compound	symmetry	system	functional	remark	result
anatase titanium(IV) oxide	-	substitutional Mn impurity at the Ti site, charge +1, spin 2, about Cs symmetry, nucleus: Mn with 6 O at 1.84 to 1.94 Å, part of the defect and with the most spin	PBEsol on HSE06 geometries	a lower, rearranged state exists; a state with opposed spins is lower; the ground state is unsure; not a gapped ground state in this method	local spin population from Voronoi analysis 2.594 electrons
SiC (carborundum)	P6_3mc, no. 186	Nb substituting for Si at the C-core basal-plane 30° Shockley partial, 4H polytype, Burgers vector 1/3⟨1-100⟩, line along ⟨11-20⟩, glide plane (0001), core structure: glide set, with its core atoms paired along the line, one defect per 12.3 Å of line	HSE06 on r2SCAN geometries	the same calculation in r2SCAN missed its lab check in Si; the core shifts or is rebuilt, so it depends on the defects' spacing	defect–dislocation binding energy at midgap EF, q = -1 at the core and q = +1 in the bulk, positive for attraction 0.95 eV; segregation energy to the dislocation for charge state +1, sign chosen so that positive means attraction 0.79 eV; segregation energy to the dislocation for charge state -1, sign chosen so that positive means attraction 2.72 eV
Mg at the Σ3 (111)[1-10] symmetric tilt grain boundary (coherent twin) in fcc Cu	-	substituting for Cu, 1.51 solute atoms per nm²	PBEsol + Landauer transport	the same calculation in r2SCAN missed its lab check on pure metals' clean boundaries; the solute hardly binds there; the solute's site lies off the boundary plane; may not be converged	ΔγGB (specific resistance change from the clean GB) 0.0057 fΩ m²; resistance-area product 0.0323 fΩ m²; electron reflection coefficient R (mean) 3.48 %; Landauer conductance per unit area 1.076 ×10¹⁵ S/m²
monoclinic hafnium(IV) oxide	-	complex of a substitutional Al impurity at the Hf site and a substitutional Zr impurity at the Hf site, charge 0, spin 1/2, about C1 symmetry, nucleus: Zr with 7 O at 2.05 to 2.42 Å, part of the defect, 4.75 Å from the atom with the most spin	DFT-HSE06	a lower, rearranged state exists; the isotropic part lacks core polarization	⁹¹Zr dipolar hyperfine term T (A∥ = a_iso + 2T) -0.08 MHz